According to DFT (r2SCAN), the (001) facet of rock-salt sodium iodide (film 12.8 angstroms in thickness) has an ionization potential of 6.26 eV. In the lab, NaI (Fm-3m) shows an ionisation energy of 7.26 eV (photoelectric threshold).
At the RPBE+D3 level, a sheet of skippenite (Bi2Se2Te) in R-3m (2 layers) shows an ionization potential of 5.55 eV.
At the DFT (r2SCAN) level, the (100) facet of o-hafnium(IV) oxide in Pca21, orthorhombic (film 5.2 angstroms in thickness) (remark: doubtful: a label or description may not fit the structure that was computed) shows an ionization potential of 7.75 eV.
At the DFT (r2SCAN) level, the (010) surface of Rb4PdPtC4 in C2/m (5.3 Å film) shows an ionization potential of 1.25 eV.
At the DFT (PBE) level, the (010) facet of Ta2O5 (ditantalum pentoxide) in Pmmn, orthorhombic (film 19.7 angstroms in thickness) shows an ionization potential of 5.61 eV.
At the DFT (LDA) level, the (010) facet of Al1 As2 Ga2 P1 in Imm2, orthorhombic (film 11.9 angstroms in thickness) shows an ionization potential of 5.25 eV.
According to DFT (PBE), the (001) facet of rutile magnesium difluoride in P42/mnm, tetragonal (film 10.8 angstroms in thickness) has an ionization potential of 7.84 eV.
At the PBE0@PBE level, a 2D slab of BN (boron nitride) in P-6m2, hexagonal (3-layer slab) shows an ionization potential of 6.97 eV.